Computed values

We ran PBE+D3(BJ) on 2H-tungsten diselenide (biaxial ε∥ = -0.75%, (0001) plane) and found that its strain normal to the (0001) plane is 0.302 %.